Simulation summary

According to r²SCAN, half-Heusler HfRhBi has an energy offset between the first and second valence bands of 0.00 eV.
According to r2SCAN+rVV10, C32H36N2 (P-1) has an energy offset between the first and second valence bands of 0.49 eV.
According to r2SCAN+rVV10, Cs2(SeH)I (P21/m) has an energy offset between the first and second valence bands of 0.00 eV.
According to r2SCAN+rVV10, triclinic C8H10N14O4 (#2) has an energy offset between the first and second valence bands of 0.11 eV.
At the r²SCAN level, Na2BaPa2O7 (I4/mmm) shows an energy offset between the first and second valence bands of 0.00 eV.
At the r2SCAN+rVV10 level, orthorhombic Ba3CaS4 (#65) shows an energy offset between the first and second valence bands of 0.00 eV.
At the r2SCAN+rVV10 level, monoclinic C11H13BrO (#4) shows an energy offset between the first and second valence bands of 0.00 eV.
According to r²SCAN, trigonal RbSbSeO6 (#149) has an energy offset between the first and second valence bands of 0.00 eV.
At the r²SCAN level, orthorhombic Hf3O3N2 (#36) shows an energy offset between the first and second valence bands of 0.15 eV.
At the r2SCAN+rVV10 level, triclinic C14H30N8O4Pt (#2) shows an energy offset between the first and second valence bands of 0.85 eV.
At the r2SCAN+rVV10 level, rhombohedral Bi2TeS2 (#166) shows an energy offset between the first and second valence bands of 0.09 eV.
According to r2SCAN+rVV10, triclinic PtC8H12S4 (#2) has an energy offset between the first and second valence bands of 1.04 eV.
According to r²SCAN, orthorhombic Ac3TaO7 (#63) has an energy offset between the first and second valence bands of 0.00 eV.
At the r2SCAN+rVV10 level, monoclinic RbK2GeSe3 (#12) shows an energy offset between the first and second valence bands of 0.05 eV.
According to r2SCAN+rVV10, In3Te3I (Pnma) has an energy offset between the first and second valence bands of 0.00 eV.
At the r²SCAN level, tetragonal AgCu2PSe4 (#121) shows an energy offset between the first and second valence bands of 0.05 eV.
At the r²SCAN level, orthorhombic TlCu2TaS4 (#40) shows an energy offset between the first and second valence bands of 0.02 eV.
According to r2SCAN+rVV10, YAgTe2 (P-421m) has an energy offset between the first and second valence bands of 0.16 eV.
At the r²SCAN level, rhombohedral MgCdS2 (#160) shows an energy offset between the first and second valence bands of 0.00 eV.
At the r2SCAN+rVV10 level, Cs2KCd2Cl7 (I4/mmm) shows an energy offset between the first and second valence bands of 0.01 eV.
At the r2SCAN+rVV10 level, Cs3Br2Cl (Immm) shows an energy offset between the first and second valence bands of 0.00 eV.
According to r2SCAN+rVV10, RbTlGa2I4 (P2/m) has an energy offset between the first and second valence bands of 0.65 eV.
At the r²SCAN level, monoclinic Cs2TlF5 (#12) shows an energy offset between the first and second valence bands of 0.00 eV.
According to r2SCAN+rVV10, C10H14B2Cl4N2O4Pt (P-1) has an energy offset between the first and second valence bands of 0.01 eV.
According to r²SCAN, monoclinic Be2V2O7 (#15) has an energy offset between the first and second valence bands of 0.00 eV.
At the r²SCAN level, cubic Rb2PbCdF6 (#225) shows an energy offset between the first and second valence bands of 1.77 eV.
At the r²SCAN level, CuCoZrS4 (Imma) shows an energy offset between the first and second valence bands of 0.00 eV.
According to r2SCAN+rVV10, trigonal CsRbB2Br8 (#147) has an energy offset between the first and second valence bands of 0.00 eV.
According to r2SCAN+rVV10, monoclinic Rb3AlSe3 (#12) has an energy offset between the first and second valence bands of 0.02 eV.
At the r²SCAN level, triclinic Pr2SiO4(CO3) (#2) shows an energy offset between the first and second valence bands of 0.11 eV.
According to r²SCAN, monoclinic RbBa(NH2)3 (#15) has an energy offset between the first and second valence bands of 0.00 eV.
According to r2SCAN+rVV10, NaGaSn2Br6 (R3) has an energy offset between the first and second valence bands of 0.34 eV.